Computed values

| Crystal | Symmetry | Case | Functional | Remark | Result |
|---|---|---|---|---|---|
| hydroxylated α-cristobalite SiO2(101) with 4.9 single silanols per nm² | - | etch step (*O)3Si(OH) + HF(g) → (*O)2SiF(OH) + *OH (HF breaking the Si-O back bond, with a neighbouring group of the surface as the proton's relay), lateral cell area of 1.63 nm² | transition-state theory on ωB97M-V//r²SCAN+rVV10 | r2SCAN+rVV10 missed its lab check on barriers; a lower path may exist | log10 of the rate in s⁻¹ at which a free site reacts over the barrier with the gas at 1 Torr, 25 °C -24.2; log10 of the rate in s⁻¹ at which a free site reacts over the barrier with the gas at 1 Torr, 250 °C -13.0; log10 of the rate in s⁻¹ at which a free site reacts over the barrier with the gas at 1 Torr, 600 °C -7.1; common logarithm of the elementary-step rate constant in s⁻¹ at 25 °C, referenced to the adsorbed state -23.7; common logarithm of the elementary-step rate constant in s⁻¹ at 250 °C, referenced to the adsorbed state -8.4; common logarithm of the elementary-step rate constant in s⁻¹ at 600 °C, referenced to the adsorbed state -0.3 |
| an O vacancy near the interface of Si2N2O on Si(001) | - | 2.8 Å into the amorphous Si2N2O from interface 2, at a site bonded to 2 Si | DFT-r2SCAN | one site in one model; one charge is only metastable; the same calculation in HSE06 missed its lab check | ε(+2/0) − E_VBM, Si -0.01 eV; ε(+1/0) − E_VBM, Si -0.42 eV |
| 4H-silicon carbide | #186 | point defect Ni_i, 4H polytype, charge +2, spin 1, about C3v symmetry, nucleus: Si with 4 C at 1.79 to 1.98 Å and 1 Ni at 2.15 Å, 2.15 Å from the atom with the most spin, mean of 3 alike | r²SCAN on HSE06 geometries | the isotropic part lacks core polarization | ²⁹Si isotropic hyperfine coupling constant -1.07 MHz; axial spin-dipolar term b of the ²⁹Si A-tensor (A∥ = a_iso + 2b) 0.91 MHz |
| In_Sn defect in a free-standing 1T-SnSe2 monolayer | - | - | r²SCAN+rVV10 | a lower bound, as the guest's own compounds aren't counted; not checked against measurements | formation enthalpy of the neutral defect in the Sn-rich limit, with the In chemical potential set by solid In 0.44 eV; formation enthalpy of the neutral defect in the Se-rich limit, with the In chemical potential set by solid In -0.68 eV |
| Si(OMe)4 adsorbed on hydroxylated α-Al2O3(0001), with 15.3 bridging OH per nm² | - | molecularly adsorbed at 0.73 per nm² | rev-vdW-DF2//r²SCAN+rVV10 | not checked against measurements | adsorption energy (negative if bound) -0.73 eV |
| low-k organosilicate glass (SiCOH) with a 2:3 CH3:Si ratio (Si27C18O45H54 supercell) | - | reaction Si-O + H2S → Si-SH + H-O of one molecule with one Si-O bond, at one 1.64 Å bond selected for a low product energy, attacked Si coordinated by 3 O and 1 C, leaving O by 2 Si, Si–O–Si angle 134° | rev-vdW-DF2 on r²SCAN+rVV10 geometries | barely checked against measurements; the glass is a bond-switching model; probably about 0.2 eV too low, to judge by coupled cluster on molecules | energy barrier relative to the most stable pre-reaction complex at the bond 1.87 eV |
| amorphous TiN with one added Li atom | - | relaxation started from the biggest holes in the network, averaged over sites | RPBE on r²SCAN geometries | not checked against measurements; a learned potential made the glass; the glass settled further at some sites | insertion energy relative to bulk Li -0.43 eV |
| tungsten | #229 | Nb substituting for W at the unstable stacking fault for 1/2[11-1] slip on (112) | PBEsol on r²SCAN geometries | not checked against measurements | ΔE_seg (site adjacent to the fault plane, nearest position, negative = segregation favored) 0.020 eV |
| YRh2Si2 | I4/mmm | averaged over orientations, single crystal with fully diffuse surfaces | PBEsol + a Boltzmann size-effect model | not checked against measurements; its bulk resistivity comes from a calculation that missed its lab check | electrical resistivity at T = 295 K for a square cross-section interconnect line with 5 nm width 53.6 μΩ-cm; electrical resistivity at T = 295 K for a square cross-section interconnect line with 10 nm width 36.3 μΩ-cm; electrical resistivity at T = 295 K for a square cross-section interconnect line with 20 nm width 27.4 μΩ-cm; electrical resistivity at T = 295 K for a square cross-section interconnect line with 50 nm width 22.1 μΩ-cm |
| Al3Y | P63/mmc | interstitial Al | PBEsol + dilute-defect thermodynamics | not checked against measurements | low-temperature effective formation energy at exact stoichiometry 3.24 eV |
| MoO2Cl2 on wurtzite ZnO(0001) hydroxylated with 5.6 bridging OH per square nanometre | - | molecularly adsorbed at 0.92 per nm² | r²SCAN+rVV10 | partly dissociated, with a bond stretched by over 18%; the slab has an unscreened polarization field; a bond of the surface opens | net QTAIM charge of the adsorbate -0.45 e; adsorption-induced vacuum level shift 1.92 eV |
| NiSi | Pnma | MnP-type structure, axes b < a < c, in compression along [100], other stresses relaxed | DFT-r2SCAN | - | d_min(Ni–Ni) at peak stress (neighbor pairs of the unstrained lattice) 2.31 Å; longest Ni–Ni bond length at peak stress (bonds as defined in the unstrained crystal) 2.91 Å; shortest interatomic distance d(Ni–Si) at the highest stress for pairs that were neighbours before straining 2.26 Å; length of the longest original Ni–Si bond at the stress maximum 2.38 Å; d_min(Si–Si) at peak stress (neighbor pairs of the unstrained lattice) 2.65 Å; longest Si–Si bond length at peak stress (bonds as defined in the unstrained crystal) 2.65 Å |
| reaction Cu(acac)2* → Cu(acac)* + acac* on Al-terminated θ-CuAl2(001) precovered with 5.5 C2H5 per nm² | - | 1.83 nm² cell, acac: acetylacetonate | RPBE//rev-vdW-DF2 | the surface itself rearranges; it may split as it lands; the layer rearranges into a higher form than its reference, and a lower one may exist; getting through the layer probably has a higher barrier; the reactant is unbound in this method, so this means little | Ea from the adsorbed reactant 2.82 eV |
| In-doped 3C-SiC (F-43m) with 3.7% of the C sites substituted (1.8×10²¹ cm⁻³) | - | neutral dopants arranged periodically, fixed undoped r2SCAN cell, without spin-orbit interaction | TASK on r²SCAN geometries | not checked against measurements | cell volume times rms matrix element of the dopant potential between valence states separated by 0.83 Å⁻¹ and lying 0.26 eV from the band edge 27 eV Å³ |
| anatase TiO2 with 2 W for Ti and 1 Ti vacancy in 8 formula units | - | lowest arrangement found, stress-free, space group P2, the ideal anatase cell's axes a ≤ b, single domain at 0 K and fixed strain | DFT-PBEsol | the same calculation in r2SCAN+rVV10 missed its lab check; the cell is polar, so this may be a frozen ferroelectric's response | smallest principal component of the static permittivity tensor 17.9; intermediate principal static dielectric constant 44.9; max. principal static k-value 66.2 |
| atomic F adlayer on Si/Ti-terminated Ti5Si3(0001) | - | simulation cell of 1.44 nm² in the surface plane | r²SCAN+rVV10//rev-vdW-DF2 | not checked against measurements; the surface itself rearranges; run without spin, with rev-vdW-DF2's change with spin added | average formation energy per adsorbate at a coverage of 14.6 nm⁻², relative to gas-phase F2 -4.19 eV |
| gas-phase reaction Pt(tfac)2 → Pt(tfac) + tfac | - | tfac: trifluoroacetylacetonato | a collision-limit estimate on CCSD(T)//PBE0-D3(BJ) | not checked against measurements | upper limit of log10 k∞ (k∞ in s⁻¹) at 200 °C -29.9; upper limit of log10 k∞ (k∞ in s⁻¹) at 300 °C -20.7; upper limit of log10 k∞ (k∞ in s⁻¹) at 400 °C -14.3 |
| zinc-blende GaAs | F-43m | B on As's site | DFT-HSE06 | - | d_min(B–Ga), q = -1 2.09 Å; distance of the B atom from the lattice site, charge -1 0.01 Å; d_min(B–Ga), q = -2 2.09 Å; distance of the B atom from the lattice site, charge -2 0.04 Å |
| NiSc | #221 | - | DFT-r2SCAN | not checked against measurements | electron-phonon coupling constant λ 0.269; transport lambda from the Eliashberg transport spectral function, 2∫α²_trF(ω)/ω dω 0.324; ωln (log-averaged phonon frequency) 15.2 meV |
| OSiO* → SiO* + O* on Ir(211) | - | - | optB88-vdW//rev-vdW-DF2 | the same calculation in rev-vdW-DF2 missed its lab check | Ea from the adsorbed reactant 1.37 eV |
| the gas-phase dissociative electron attachment e⁻ + RhCl(CO)2 → Rh(CO)2 + Cl⁻ | - | - | ωB97M-V//ωB97X-D3(BJ) | not checked against measurements | 0 K thermochemical threshold energy 0.09 eV |
| amorphous InGaZnO4 (cooled at 270 K/ps) | - | Ga atom (bonded to 5 O at 1.81 to 2.12 Å), defect-free, quenched sample 4 | DFT-r2SCAN | such values missed their lab check; a learned potential made the glass; the sign means little, as η is near 1 | gallium-71 quadrupolar coupling C_Q 20.8 MHz; quadrupole asymmetry parameter η 1 |
| hydrogenated amorphous SiCN with 39 atomic percent hydrogen (simulated as Si36N22C28H54) | - | reaction Si-C + H2O → Si-OH + H-C of one molecule with one Si-C bond, scission of a representative 1.89 Å bond, with 3 N and 1 C around the attacked silicon and 2 H and 2 Si around the leaving carbon, whose other bonds lie 107°, 110° and 115° from it | transition-state theory on r²SCAN+rVV10 | not checked against measurements; the glass is a bond-switching model; may be several orders of magnitude too high; no tunnelling or back reaction | log₁₀ of the elementary-step rate constant in s⁻¹ once the molecule has reached the bond, at 25 °C -33.9; log₁₀ k_eff (effective rate per bond in s⁻¹, equilibrium with 1 bar gas, 25 °C) -34.1 |
| chlorinated monoclinic HfO2(-111) surface at a Cl coverage of 9.2 nm⁻² | - | ligand transfer Cl* + Sn(acac)2 → acac* + SnCl(acac), which hands acac to a top Hf atom (originally bonded to 4 O and 3 Cl), lateral cell area of 1.31 nm² | HSE06-D3(BJ)//r²SCAN+rVV10 | r2SCAN+rVV10 missed its lab check on barriers; a lower path may exist; includes the strain of a crowded layer; the saddle may be that of another motion | barrier height measured from the adsorbed state 1.06 eV; apparent activation barrier relative to the separated reactants 0.12 eV; overall barrier including desorption (largest rise from any state to a later one) 1.08 eV |